Simulation summary

Bi$_{2}$RuSc$_{8}$ (space group Immm) / r2SCAN meta-GGA / number of electrons in occupied 6p states per Bi atom 3.9 / mean energy of the filled bismuth 6p states measured from the Fermi level -3.65 eV
BrLaTe (space group Pnma) / r2SCAN+rVV10 / La–Br nearest-neighbor distance 3.11 Å / La–Te nearest-neighbor distance 3.32 Å